LiFeF4 (space group Pnc2) by r²SCAN -> mass density 3.61 g/cm³, energy relative to competing phases 6 meV atom⁻¹, E_coh 4.43 eV/atom
Cs2PtH2 (space group No. 194) by HSEsol -> mean atomic volume 24.8 Å³ per atom
Sr2CoO4 (space group C2/m) by r2SCAN+U -> highest magnetic moment on any atom 2.97 Bohr magnetons, magnetization 0.00 T, magnetic energy difference ΔE = E_other − EFM (lowest-energy other order) -30 meV per magnetic atom
PdAu (space group No. 221) by r²SCAN -> E_f -0.09 eV/atom
Li4UO5 (space group No. 87) by r²SCAN -> compression modulus 88 GPa
TiCr2AlC2 (space group P63/mmc) by r²SCAN -> mean atomic volume 11.1 Å³ per atom
Pd2Al2Si (space group No. 164), (01-11) surface by r²SCAN -> work function 4.24 eV
Cu4TiTe4 (space group No. 38) by r²SCAN -> mean atomic volume 23.9 Å³ per atom